Simulation summary

Crystal; Space group; Theory; Result; measured
niobium tetraiodide; Cmc21, #36; r²SCAN+rVV10; "ΔE_hull 0.0 meV per atom; cohesion energy 3.09 eV atom⁻¹; theoretical density 5.52 g/cm^3; ΔHf (incl. SOC) -0.562 eV atom⁻¹"; density 5.64 g/cm³, formation enthalpy -260 kJ/mol
Ca2Ni3PtSi4; P-4m2, #115; r2SCAN; "400–700 nm absorption cross section per volume of a sphere in water in the small-particle limit 26 μm²/μm³; 700–1350 nm absorption cross section per volume of a sphere in water in the small-particle limit 5.6 μm²/μm³"; -
ScHf4Ti; C2, #5; r2SCAN; "⟨V_Bader⟩(Sc) 12.7 Å^3; ⟨V_Bader⟩(Hf) 25.2 Å^3; ⟨V_Bader⟩(Ti) 16.6 Å^3"; -
SrRh6Sn6; Immm, #71; r2SCAN; "G 76.8 GPa; Young's modulus 195 GPa; Poisson coefficient 0.27; theoretical density 9.70 g/cm^3; bulk modulus of elasticity 140 GPa; universal elastic anisotropy index 0.31"; -
NaAgCrBr6; P312; r²SCAN+U+rVV10; volume 27 Å3/atom; -
Cs3ZnCl5; I4/mcm, #140; r²SCAN+rVV10; "zinc electric field gradient (Vzz) -0.35 ×10²¹ V/m²; electric field gradient asymmetry η at the zinc nucleus 0.00; absolute value of eQV_zz/h at the zinc nucleus 1.03 MHz; highest Zn NQR frequency 0.308 MHz"; -
Ho3In5; Cmcm; r2SCAN; "shortest In–In distance 3.00 Å; first-neighbor distance r(Ho–In) 3.08 Å"; -
Mg4NiIrIn2; P-6m2, #187; r2SCAN; "average partial charge on magnesium by Bader partitioning 1.49 e; average partial charge on nickel by Bader partitioning -2.04 e; average partial charge on iridium by Bader partitioning -3.21 e; average partial charge on indium by Bader partitioning -0.36 e"; -
Y5Ni2Te2; Cmcm; r²SCAN+rVV10; "400–700 nm absorption cross section per volume of a sphere in water in the small-particle limit 19 μm²/μm³; 700–1350 nm absorption cross section per volume of a sphere in water in the small-particle limit 8.0 μm²/μm³"; -
SrAu6Sn2; P4/mmm, #123; r2SCAN; "absorptive part of the interband relative permittivity at 0.5 eV 34; absorptive part of the interband relative permittivity at 0.75 eV 43; absorptive part of the interband relative permittivity at 1 eV 46; absorptive part of the interband relative permittivity at 1.25 eV 30; absorptive part of the interband relative permittivity at 1.5 eV 23; absorptive part of the interband relative permittivity at 2 eV 25"; -
ScHf2Sb; Cmcm, #63; r2SCAN; "first-neighbor distance r(Sc–Sb) 2.91 Å; shortest Hf–Hf distance 3.00 Å"; -
TlCuFeSe2; I-4m2, #119; r2SCAN; effective mass of electrons 1.70 m₀; -
LaAu2Ga; P63/mmc, #194; r2SCAN; "lanthanum electric field gradient (Vzz) -2.93 ×10²¹ V/m²; electric field gradient asymmetry η at the lanthanum nucleus 0.00; absolute value of eQV_zz/h at the lanthanum nucleus 14.6 MHz; highest La NQR frequency 3.13 MHz; gallium electric field gradient (Vzz) 5.03 ×10²¹ V/m²; electric field gradient asymmetry η at the gallium nucleus 0.00"; -
Ba2SrMg; P4/mmm, #123; r2SCAN; "unscreened free-electron (Drude) plasma energy 2.66 eV; minimum unscreened plasma energy over polarizations 2.14 eV; lowest plasmon excitation energy 7.28 eV; plasmonic FOM (−Re ε/Im ε) at 633 nm 0.79; solar absorptance at zero transmittance 42 %; visible transmittance T_vis at a film thickness of 10 nm 54 %"; -
Li3OsH7; Cm, #8; r2SCAN; "ΔE_hull 40 meV per atom; cohesion energy 3.01 eV atom⁻¹; theoretical density 4.20 g/cm^3; ΔHf (incl. SOC) -0.356 eV atom⁻¹"; -
Zr3Pd4Bi4; Pm, #6; r2SCAN; worst-axis resistivity scaling figure of merit ρ0 × λ 107 ×10⁻¹⁶ Ω m²; -
BaCa2AgF8; P-1, #2; r2SCAN; "⟨V_Bader⟩(Ag) 16.1 Å^3; ⟨V_Bader⟩(Ba) 22.8 Å^3; ⟨V_Bader⟩(Ca) 11.9 Å^3; ⟨V_Bader⟩(F) 14.9 Å^3"; -
KAgCdS2; P2/c, #13; r²SCAN+rVV10; "ΔE_hull 27 meV per atom; cohesion energy 3.10 eV atom⁻¹; theoretical density 4.21 g/cm^3"; -
Rb3Li2VF8; P-3m1, #164; r²SCAN+U; "lithium electric field gradient (Vzz) -0.26 ×10²¹ V/m²; electric field gradient asymmetry η at the lithium nucleus 0.00; absolute value of eQV_zz/h at the lithium nucleus 0.248 MHz; highest Li NQR frequency 0.124 MHz; vanadium electric field gradient (Vzz) 8.50 ×10²¹ V/m²; electric field gradient asymmetry η at the vanadium nucleus 0.00"; -
Cs2KCrBr6; Fm-3m; r²SCAN + spin-orbit coupling; "magnetocrystalline anisotropy constant -0.0032 MJ/m³; E_MCA -0.0068 meV per magnetic atom"; -
Ge2MoO6; C2/c; r²SCAN+U; "G 50.1 GPa; Young's modulus 125 GPa; Poisson coefficient 0.24; theoretical density 4.70 g/cm^3; bulk modulus of elasticity 79.5 GPa; universal elastic anisotropy index 0.78"; -
Na5Ni2(CO3)2(PO4)2; Pm; HSE06; "size of the largest magnetic moment inside any nickel atomic sphere 1.73 μ_B; size of the largest magnetic moment inside any oxygen atomic sphere 0.11 μ_B"; -
ZrPd15In4; P4/mmm, #123; r2SCAN; "Zr-4d N(EF) per eV per Zr atom 0.36; Pd-4d N(EF) per eV per Pd atom 0.57; In-5s N(EF) per eV per In atom 0.16; In-5p N(EF) per eV per In atom 0.15"; -
C4H8Br4O2Sn; Pbcn, #60; r²SCAN+rVV10; "average partial charge on tin by Bader partitioning 1.96 e; average partial charge on hydrogen by Bader partitioning 0.08 e; average partial charge on carbon by Bader partitioning 0.42 e; average partial charge on oxygen by Bader partitioning -1.15 e; average partial charge on bromine by Bader partitioning -0.50 e"; -
LaPdPtZn2; Imm2; r2SCAN; "lanthanum electric field gradient (Vzz) 4.99 ×10²¹ V/m²; electric field gradient asymmetry η at the lanthanum nucleus 0.61; absolute value of eQV_zz/h at the lanthanum nucleus 24.8 MHz; highest La NQR frequency 5.11 MHz; palladium electric field gradient (Vzz) 2.92 ×10²¹ V/m²; electric field gradient asymmetry η at the palladium nucleus 0.56"; -
K2CaI2Cl2; I4/mmm, #139; r2SCAN; r2SCAN band gap without spin-orbit coupling 4.76 eV; -
MgGaSn; I4mm, #107; r2SCAN; "unscreened free-electron (Drude) plasma energy 9.70 eV; minimum unscreened plasma energy over polarizations 8.17 eV; lowest plasmon excitation energy 13.13 eV; plasmonic FOM (−Re ε/Im ε) at 633 nm 1.3; solar absorptance at zero transmittance 15 %; visible transmittance T_vis at a film thickness of 10 nm 10 %"; -
LaCuTe2; P21/c, #14; r²SCAN+rVV10 shifted to the HSE06 gap; "refractive index at 589 nm for light polarized along b 4.00; index of refraction for 589 nm light polarized perpendicular to the bc-plane 3.91; n (E ∥ c, λ = 589 nm) 4.31"; -
WPt2; Cmcm, #63; r2SCAN; "D(EF) with spin-orbit interaction 0.41 per eV per atom; cohesive energy including spin-orbit coupling 6.28 eV atom⁻¹"; -
Sc3Mg4Au4; Immm, #71; r2SCAN; "absorptive part of the interband relative permittivity at 0.5 eV 79; absorptive part of the interband relative permittivity at 0.75 eV 62; absorptive part of the interband relative permittivity at 1 eV 46; absorptive part of the interband relative permittivity at 1.25 eV 29; absorptive part of the interband relative permittivity at 1.5 eV 21; absorptive part of the interband relative permittivity at 2 eV 14"; -
C5H11IN2OS; P-1; r²SCAN+rVV10; "oxygen electric field gradient (Vzz) -14.4 ×10²¹ V/m²; electric field gradient asymmetry η at the oxygen nucleus 0.79; absolute value of eQV_zz/h at the oxygen nucleus 8.92 MHz; highest O NQR frequency 2.44 MHz; sulfur electric field gradient (Vzz) 18.8 ×10²¹ V/m²; electric field gradient asymmetry η at the sulfur nucleus 0.78"; -
Cs6CdF8; R-3, #148; r2SCAN; "⟨V_Bader⟩(Cs) 34.1 Å^3; ⟨V_Bader⟩(Cd) 14.3 Å^3; ⟨V_Bader⟩(F) 17.1 Å^3"; -